When NiCu2Sn2Sb2 (Cm) is calculated with PBEsol (remark: doubtful: the cell and its end members may not have kept one structure), the energy of mixing from NiCu2Sn4 and NiCu2Sb4 in the R-3m structure is 17.89 meV/atom.